diamond cubic silicon, Al_Si–Cᵢ pair, net magnetization 0 μB (q = +1), 1 μB (q = 0), metastable geometry for q = 0 by DD-r2SCAN (remark: it has rearranged away from the named sites; the same atoms are lower as another defect; such values missed their lab check) → emission width at 0 K (electron capture at charge +1) 0.09 eV, emission width at 0 K (hole capture at charge 0) 0.08 eV